Simulation summary

| crystal | theory | remark | log10(kf/s⁻¹) at 200 °C, per site at unit coverages | log10(kf/s⁻¹) at 300 °C, per site at unit coverages | log10(kf/s⁻¹) at 400 °C, per site at unit coverages |
|---|---|---|---|---|---|
| RhCl(PF₃)₂(a) + Al(CH₃)₂(a) → Al(CH₃)₂Cl(a) + Rh(PF₃)₂(a) on a Rh(100) surface | harmonic transition-state theory on RPBE//rev-vdW-DF2 | a bond is so stretched that an adsorbate may be little more than its pieces | 10.4 | 10.7 | 10.9 |